First-principles data

1. clean Al(110) surface after addition of 13.3 F/nm², recoil ejection of F from the surface, PKA: outermost F with 1 F–Al bond to the surface, E_PKA = 9.392 eV, direction: outward normal, cell: 0.90 nm², temperature: 0 K, one trajectory: r2SCAN molecular dynamics displacement of F along the outward surface normal after 5.65 fs 0.54 Å, displacement of F along the outward surface normal after 11.98 fs 1.07 Å, displacement of F along the outward surface normal after 18.04 fs 1.50 Å, displacement of F along the outward surface normal after 26.5 fs 2.01 Å, displacement of F along the outward surface normal after 36.17 fs 2.51 Å, displacement of F along the outward surface normal after 48.54 fs 3.08 Å